{"compound": "conversion of aqueous [Hf(C4H4O6)(H2O)6]²⁺ to [Hf(C4H3O6)(H2O)5]⁺ and H⁺ accompanied by loss of one H2O", "system": "ligand, in any protonation state: L-tartrate", "method": "LC-ωPBE-D3(BJ)/SMD//B3LYP-D4 with no outer waters and a literature proton hydration energy", "remark": "the same calculation in ωB97M-V/SMD missed its lab check; the method's mean absolute error on like measurements is 4.1 log units", "pKa at 25 °C": -3.2}
{"compound": "zinc-blende GaAs", "space_group": "F-43m", "system": "Si on As's site next to a vacancy of Ga, net spin 0 μB at charge 0 and 1 μB at charge -1", "method": "DD-r2SCAN", "remark": "it has rearranged away from the named sites; the same atoms are lower as another defect; one charge is never the lowest (negative U); such values missed their lab check", "vertical emission energy if radiative (electron capture at charge 0) [eV]": 0.16, "vertical photoionization energy (hole release from charge 0) [eV]": 1.19}
{"compound": "monoclinic CoGe", "space_group": "C2/m", "system": "Fuchs–Sondheimer p = 0, no grain-boundary scattering, averaged over orientations", "method": "r2SCAN + a Boltzmann size-effect model", "remark": "not checked against measurements; its bulk resistivity comes from a calculation that missed its lab check", "square-wire resistivity at 295 K (5 nm wide) [μΩ cm]": 75.6, "square-wire resistivity at 295 K (10 nm wide) [μΩ cm]": 53.0, "square-wire resistivity at 295 K (20 nm wide) [μΩ cm]": 41.6, "square-wire resistivity at 295 K (50 nm wide) [μΩ cm]": 34.9}
{"compound": "amorphous In-Zn mixed oxide with a molar In-to-Zn ratio of 1:2", "system": "O atom (neighbours Zn at 1.94 Å (which has 4 O), In at 2.10 Å (5 O), Zn at 2.15 Å (4 O), Zn at 2.18 Å (5 O), Zn at 2.26 Å (5 O)), quenched, defect-free, sample ID 5, 1 eV broadening applied, energy calibrant: measured ZnO peak", "method": "r2SCAN with half a core hole", "remark": "such values missed their lab check; a learned potential made the glass", "onset of the O K-edge absorption (where the cross-section reaches 0.25 Mb) [eV]": 531.60, "centroid of the O K-edge absorption (over 528 to 548 eV) [eV]": 538.75, "peak energy of the O K-edge absorption (1st of 3 peaks) [eV]": 534.3, "peak energy of the O K-edge absorption (2nd of 3 peaks) [eV]": 537.4, "peak energy of the O K-edge absorption (3rd of 3 peaks) [eV]": 541.1}
{"compound": "a parallel bilayer of WSi2N4 in AbBcBbA BcCaCcB stacking", "system": "at +4% biaxial strain, sites lettered from the bottom, anions in capitals", "method": "optB86b-vdW", "remark": "not checked against measurements", "interlayer spacing between the facing atomic planes [Å]": 2.960, "electrostatic potential step (vacuum above minus below) [mV]": 221.8, "interlayer shear mode of rigid layers [cm-1]": 17.3, "interlayer breathing mode of rigid layers [cm-1]": 28.1, "mean electrostatic potential at the upper layer's atoms minus the lower's [mV]": 217.2}
{"compound": "amorphous-phase Ta2O5", "system": "reaction Ta-O + HBr → Ta-Br + H-O of one molecule with one Ta-O bond, site selected as typical, Ta–O distance 1.81 Å, first shell of 5 O for the attacked Ta and 2 Ta for the leaving O, Ta–O–Ta = 141°", "method": "PBE0-D3(BJ) on r2SCAN+rVV10 geometries", "remark": "a learned potential made the glass; the molecule splits at another bond first; the attacked bond doesn't fully break; the search may have missed a lower form", "calculated gap of the cell at Γ (in the product) [eV]": 5.41}
{"compound": "a shorted capacitor of polar (Pca21) HfO2 (001) between Mo(110) electrodes", "system": "8 cation planes thick, bcc Mo strained to fit the film, abrupt single-domain model, polarization counted from cubic fluorite, with 1 O removed for each outermost cation at its top interface, polarized toward the top interface, at the interface that the polarization points away from", "method": "r2SCAN+rVV10", "remark": "not checked against measurements", "areal density of contacts from the film's O to the electrode's Mo [per nm²]": 19.1, "shortest length of contacts from the film's O to the electrode's Mo [Å]": 2.07, "mean length of contacts from the film's O to the electrode's Mo [Å]": 2.20, "areal density of contacts from the film's Hf to the electrode's Mo [per nm²]": 28.0, "shortest length of contacts from the film's Hf to the electrode's Mo [Å]": 2.91, "mean length of contacts from the film's Hf to the electrode's Mo [Å]": 3.39}
{"compound": "amorphous multicomponent oxide with In, Ga and Zn cations in a mole ratio of 4:2:3", "system": "O atom (bonded to 1 In, 1 Ga and 1 Zn; 3.58 Å from the defect) at an O vacancy holding one H (charge -1; as H on metal; the missing O was bonded to 2 In and 2 Zn; nearest metals In at 1.7 Å, In at 2.1 Å, Zn at 2.3 Å, Zn at 2.3 Å and In at 3.2 Å)", "method": "r2SCAN", "remark": "such values missed their lab check; a learned potential made the glass; metals trap two of the electrons, and in HSE06 such forms are almost never as stable as charge +1", "quadrupole coupling C_Q of ¹⁷O [MHz]": 5.00, "field-gradient asymmetry η": 0.24}
{"compound": "aqueous cleavage of the Si-B bond of SiF3-BH3⁻ (a cluster model of boron-doped silicon) by HF", "system": "3 additional explicit water molecules, 1 M etchant, associative mechanism", "method": "r2SCAN-D4/SMD//B3LYP-D4", "remark": "this method missed its lab check; in ωB97M-V/SMD it lies below a neighboring minimum, so is no barrier from that side", "Gibbs energy of the first transition state relative to the separated reactants (Si-F forms and H transfer, 25 °C) [kJ/mol]": 70.1}
{"compound": "ZrSiO4", "space_group": "I41/amd", "system": "Al on Si's site next to interstitial H, charge +1, spin 1/2, about C1 symmetry, nucleus: O with 1 Si at 1.64 Å and 2 Zr at 2.19 to 2.32 Å, 2.79 Å from the atom with the most spin", "method": "r2SCAN on HSE06 geometries", "quadrupole coupling eQVzz/h of ¹⁷O [MHz]": -2.12, "net spin on the atom (in its Voronoi cell) [electrons]": 0.033}
{"compound": "zinc blende GaP", "space_group": "F-43m", "system": "Os-for-Ga substitution (Os_Ga), charge +1, atom: Ga with 4 P at 2.35 to 2.41 Å, 3.9 Å from the defect", "method": "r2SCAN ΔSCF", "remark": "such values missed their lab check, which had only other elements; one k-point can split like atoms by about 0.3 eV", "core-level Ga 2p binding-energy shift (relative to the perfect crystal) [eV]": 0.21, "initial-state part of the Ga 2p shift (relative to the perfect crystal) [eV]": 0.28, "final-state (screening) part of the Ga 2p shift (relative to the perfect crystal) [eV]": -0.07}
{"compound": "amorphous In-Zn mixed oxide with a molar In-to-Zn ratio of 5:1", "system": "O atom (bonded to 3 In and 1 Zn; 2.65 Å from the defect) at interstitial H (charge -1; as a hydroxyl; nearest metals Zn at 2.5 Å, In at 2.6 Å, In at 2.9 Å, In at 2.9 Å and In at 3.0 Å)", "method": "HSE06 on r2SCAN geometries", "remark": "such values missed their lab check; a learned potential made the glass; it may ionize in a larger cell; metals trap two of the electrons, and in HSE06 such forms are almost never as stable as charge +1", "quadrupole coupling C_Q of ¹⁷O [MHz]": 3.16}